Formula & Symmetry & System & Theory & Remark & Result \\
\hline
ordered Sc$_{0.4}$In$_{0.4}$Al$_{0.2}$N & R3m, No. 160 & R3m ordering, 12% unlike pairs & MACE-MPA-0 (machine-learned potential) & - & G$_{VRH}$ 107.4 GPa; modulus of elasticity (Hill average) 272.1 GPa; maximum zone-centre vibrational frequency of the computational cell 640.6 cm-1; ΔE relative to the R$\bar{3}$m ordered structure (0% unlike pairs) 3.553 meV atom⁻¹; VRH Poisson's ratio 0.267; longitudinal wave velocity of the polycrystalline aggregate 7.485 km/s \\
bismuth dioxide & C2/c, No. 15 & - & DFT-PBEsol & - & G$_{VRH}$ 44.60 GPa; modulus of elasticity (Hill average) 114.3 GPa; VRH Poisson's ratio 0.282; longitudinal wave velocity of the polycrystalline aggregate 3.941 km/s; transverse sound velocity v$_t$ of the polycrystalline aggregate 2.173 km/s \\
AlMg$_2$Zn & P4mm, No. 99 & - & PET-OMat-S (machine-learned potential) & - & G$_{VRH}$ 13.13 GPa; modulus of elasticity (Hill average) 35.91 GPa; relative energy vs. the P63/mmc polymorph -29.21 meV atom⁻¹; VRH Poisson's ratio 0.367; longitudinal wave velocity of the polycrystalline aggregate 4.514 km/s; transverse sound velocity v$_t$ of the polycrystalline aggregate 2.068 km/s \\
GaNaS$_2$ & I$\bar{4}$2d, No. 122 & - & PET-OMAD-S (machine-learned potential) & - & G$_{VRH}$ 13.92 GPa; modulus of elasticity (Hill average) 36.82 GPa; C$_{11}$ 75.52 GPa; C$_{12}$ 28.77 GPa; C$_{13}$ 29.12 GPa; C$_{33}$ 29.71 GPa \\
C$_2$Hf$_4$InSb & P$\bar{6}$m2, No. 187 & - & SevenNet-l3i5 (machine-learned potential) & - & G$_{VRH}$ 50.62 GPa; modulus of elasticity (Hill average) 134.2 GPa; C$_{11}$ 204.6 GPa; C$_{12}$ 95.28 GPa; C$_{13}$ 92.01 GPa; C$_{33}$ 191.2 GPa \\
HgS$_2$SeZn$_2$ & P3m1, No. 156 & - & Stillinger-Weber (force field) & - & G$_{VRH}$ 25.89 GPa; modulus of elasticity (Hill average) 69.81 GPa; C$_{11}$ 108.5 GPa; C$_{12}$ 56.91 GPa; C$_{13}$ 58.67 GPa; C$_{33}$ 126.3 GPa \\
CrNb$_{10}$ & C2/m, No. 12 & - & MACE-MPA-0 (machine-learned potential) & - & G$_{VRH}$ 24.87 GPa; modulus of elasticity (Hill average) 71.34 GPa; VRH Poisson's ratio 0.434; longitudinal wave velocity of the polycrystalline aggregate 5.036 km/s; transverse sound velocity v$_t$ of the polycrystalline aggregate 1.718 km/s; Debye temperature from elastic wave velocities 223.8 K \\
Ca2CoO3 & C2/m & - & PET-OMat-S (machine-learned potential) & not the ground state & G$_{VRH}$ 58.77 GPa; modulus of elasticity (Hill average) 151.0 GPa; maximum zone-centre vibrational frequency of the computational cell 498.9 cm-1; VRH Poisson's ratio 0.284; longitudinal wave velocity of the polycrystalline aggregate 6.905 km/s; transverse sound velocity v$_t$ of the polycrystalline aggregate 3.789 km/s \\
Ba3PbW2O6F8 & P1 & - & PET-OMat-S (machine-learned potential) & - & G$_{VRH}$ 22.43 GPa; modulus of elasticity (Hill average) 57.18 GPa; VRH Poisson's ratio 0.275; longitudinal wave velocity of the polycrystalline aggregate 3.406 km/s; transverse sound velocity v$_t$ of the polycrystalline aggregate 1.899 km/s; Debye temperature from elastic wave velocities 247.3 K \\
HgIr$_3$V$_2$ & P4/mmm, No. 123 & - & PET-OMAD-S (machine-learned potential) & - & G$_{VRH}$ 69.06 GPa; modulus of elasticity (Hill average) 188.0 GPa; C$_{11}$ 367.8 GPa; C$_{12}$ 122.0 GPa; C$_{13}$ 188.0 GPa; C$_{33}$ 304.3 GPa \\
AsB$_2$KO$_6$ & R$\bar{3}$, No. 148 & - & SevenNet-0 (machine-learned potential) & - & G$_{VRH}$ 37.96 GPa; modulus of elasticity (Hill average) 93.94 GPa; C$_{11}$ 205.0 GPa; C$_{12}$ 28.04 GPa; C$_{13}$ 28.08 GPa; C$_{33}$ 55.12 GPa \\
CrPd$_2$ & Fmmm, No. 69 & - & SevenNet-0 (machine-learned potential) & - & G$_{VRH}$ 53.59 GPa; modulus of elasticity (Hill average) 148.3 GPa; maximum zone-centre vibrational frequency of the computational cell 240.8 cm-1; VRH Poisson's ratio 0.384; longitudinal wave velocity of the polycrystalline aggregate 5.235 km/s; transverse sound velocity v$_t$ of the polycrystalline aggregate 2.273 km/s \\
CdCu$_2$In$_2$Se$_5$ & Cm, No. 8 & - & DFT-PBEsol & - & G$_{VRH}$ 20.66 GPa; modulus of elasticity (Hill average) 55.63 GPa; VRH Poisson's ratio 0.346; longitudinal wave velocity of the polycrystalline aggregate 3.901 km/s; transverse sound velocity v$_t$ of the polycrystalline aggregate 1.892 km/s; Debye temperature from elastic wave velocities 216.9 K \\
Co$_7$Pd & Imm2, No. 44 & - & MACE-MPA-0 (machine-learned potential) & - & G$_{VRH}$ 88.72 GPa; modulus of elasticity (Hill average) 230.5 GPa; VRH Poisson's ratio 0.299; longitudinal wave velocity of the polycrystalline aggregate 5.762 km/s; transverse sound velocity v$_t$ of the polycrystalline aggregate 3.085 km/s; Debye temperature from elastic wave velocities 453.7 K \\
BiCl$_6$Cs$_2$Tl & Fm$\bar{3}$m, No. 225 & - & PET-OMAD-S+D3(BJ) (machine-learned potential) & - & G$_{VRH}$ 5.22 GPa; modulus of elasticity (Hill average) 14.47 GPa; C$_{11}$ 53.25 GPa; C$_{12}$ 5.31 GPa; C$_{44}$ 0.38 GPa; VRH Poisson's ratio 0.387 \\
ordered Mg$_{0.25}$Hg$_{0.5}$Zn$_{0.25}$Se & R3m, No. 160 & - & DFT-PBEsol & - & G$_{VRH}$ 15.87 GPa; modulus of elasticity (Hill average) 43.23 GPa; C$_{11}$ 77.57 GPa; C$_{12}$ 41.09 GPa; C$_{13}$ 36.90 GPa; C$_{33}$ 85.25 GPa \\
MnS & P63/mmc & - & DFT (r2SCAN) & not the ground state; doubtful & G$_{VRH}$ 35.30 GPa; modulus of elasticity (Hill average) 92.98 GPa; C$_{11}$ 137.0 GPa; C$_{12}$ 62.97 GPa; C$_{13}$ 48.07 GPa; C$_{33}$ 169.8 GPa \\
Cs$_2$F$_5$In & P4/mmm, No. 123 & - & DFT-PBEsol & - & G$_{VRH}$ 10.96 GPa; modulus of elasticity (Hill average) 28.04 GPa; C$_{11}$ 31.23 GPa; C$_{12}$ 5.50 GPa; C$_{13}$ 13.01 GPa \\
Cd3Zn5S6Se2 & P3m1 & - & PET-MAD-S 1.6 (machine-learned potential) & - & G$_{VRH}$ 23.38 GPa; modulus of elasticity (Hill average) 62.55 GPa; C$_{11}$ 95.65 GPa; C$_{12}$ 48.68 GPa; C$_{13}$ 41.79 GPa; C$_{33}$ 124.4 GPa \\
ordered CuIn$_{0.5}$Al$_{0.5}$O$_2$ & P2/m, No. 10 & - & MACE-MPA-0 (machine-learned potential) & - & G$_{VRH}$ 52.22 GPa; modulus of elasticity (Hill average) 139.2 GPa; VRH Poisson's ratio 0.333; longitudinal wave velocity of the polycrystalline aggregate 6.085 km/s; transverse sound velocity v$_t$ of the polycrystalline aggregate 3.045 km/s; Debye temperature from elastic wave velocities 440.9 K \\
AuNi$_2$Sn & P4/mmm, No. 123 & - & MACE-MPA-0 (machine-learned potential) & - & G$_{VRH}$ 43.26 GPa; modulus of elasticity (Hill average) 117.3 GPa; C$_{11}$ 199.0 GPa; C$_{12}$ 94.85 GPa; C$_{13}$ 121.4 GPa; C$_{33}$ 151.8 GPa \\
Ag$_4$Co$_3$Cu$_5$ & P3m1, No. 156 & - & SevenNet-0 (machine-learned potential) & - & G$_{VRH}$ 33.84 GPa; modulus of elasticity (Hill average) 92.29 GPa; C$_{11}$ 190.0 GPa; C$_{12}$ 127.1 GPa; C$_{13}$ 60.23 GPa; C$_{33}$ 162.2 GPa \\
Y4As3P & Pm-3m & - & PET-OMat-S (machine-learned potential) & - & G$_{VRH}$ 50.40 GPa; modulus of elasticity (Hill average) 123.7 GPa; C$_{11}$ 177.6 GPa; C$_{12}$ 24.66 GPa; C$_{44}$ 37.91 GPa; VRH Poisson's ratio 0.227 \\
Co$_4$Cu$_3$Ni & Immm, No. 71 & - & EAM (force field) & - & G$_{VRH}$ 65.03 GPa; modulus of elasticity (Hill average) 171.4 GPa; VRH Poisson's ratio 0.318; longitudinal wave velocity of the polycrystalline aggregate 5.238 km/s; transverse sound velocity v$_t$ of the polycrystalline aggregate 2.706 km/s; Debye temperature from elastic wave velocities 401.5 K \\
AsMn$_2$Na$_3$O$_6$ & C2/m, No. 12 & - & SevenNet-0 (machine-learned potential) & - & G$_{VRH}$ 45.98 GPa; modulus of elasticity (Hill average) 117.5 GPa; VRH Poisson's ratio 0.278; longitudinal wave velocity of the polycrystalline aggregate 5.979 km/s; transverse sound velocity v$_t$ of the polycrystalline aggregate 3.315 km/s; Debye temperature from elastic wave velocities 486.1 K \\
TlCuF3 & Pm-3m & - & DFT-PBEsol & doubtful & G$_{VRH}$ 28.98 GPa; modulus of elasticity (Hill average) 78.37 GPa; C$_{11}$ 119.7 GPa; C$_{12}$ 72.79 GPa; C$_{44}$ 33.38 GPa; VRH Poisson's ratio 0.352 \\
iridium(III) iodide & C2/m, No. 12 & - & r2SCAN+rVV10 & - & G$_{VRH}$ 13.65 GPa; modulus of elasticity (Hill average) 34.34 GPa; VRH Poisson's ratio 0.258 \\
ordered In$_{0.625}$Ga$_{0.375}$As & C2/m, No. 12 & - & SevenNet-0 (machine-learned potential) & - & G$_{VRH}$ 26.08 GPa; modulus of elasticity (Hill average) 68.99 GPa; VRH Poisson's ratio 0.323; longitudinal wave velocity of the polycrystalline aggregate 3.909 km/s; transverse sound velocity v$_t$ of the polycrystalline aggregate 2.000 km/s; Debye temperature from elastic wave velocities 238.0 K \\
Cu$_2$GeS$_3$TeZn & Aem2, No. 39 & - & PET-OMat-S (machine-learned potential) & - & G$_{VRH}$ 27.48 GPa; modulus of elasticity (Hill average) 72.07 GPa; maximum zone-centre vibrational frequency of the computational cell 337.2 cm-1; ΔE relative to the Cm configuration 2.432 meV atom⁻¹; VRH Poisson's ratio 0.311; longitudinal wave velocity of the polycrystalline aggregate 4.560 km/s \\
Ag$_2$Ta & Immm, No. 71 & - & PET-OMat-S (machine-learned potential) & - & G$_{VRH}$ 35.28 GPa; modulus of elasticity (Hill average) 97.47 GPa; VRH Poisson's ratio 0.381; longitudinal wave velocity of the polycrystalline aggregate 3.823 km/s; transverse sound velocity v$_t$ of the polycrystalline aggregate 1.675 km/s; Debye temperature from elastic wave velocities 217.0 K \\
Ge$_3$Mg$_4$Sr & P4/mmm, No. 123 & - & SevenNet-0 (machine-learned potential) & - & G$_{VRH}$ 18.80 GPa; modulus of elasticity (Hill average) 49.77 GPa; C$_{11}$ 77.30 GPa; C$_{12}$ 26.83 GPa; C$_{13}$ 35.32 GPa; C$_{33}$ 74.55 GPa \\
Co$_5$MoRuW & P1, No. 1 & - & PET-OMat-S (machine-learned potential) & - & G$_{VRH}$ 127.1 GPa; modulus of elasticity (Hill average) 325.0 GPa; maximum zone-centre vibrational frequency of the computational cell 289.4 cm-1; ΔE relative to the Amm2 configuration -0.004 meV atom⁻¹; VRH Poisson's ratio 0.279; longitudinal wave velocity of the polycrystalline aggregate 5.960 km/s \\